Computed values

ordered Ga0.75Al0.25P (space group P-43m), Mo interstitial defect, atomically ordered alloy | G₀W₀@r²SCAN + r²SCAN relaxation energies (remark: a lower state may be missing; less sure for a partly filled d or f shell; not converged with the cell's size; not checked against measurements) | transition level above valence band (+1/0) 1.12 eV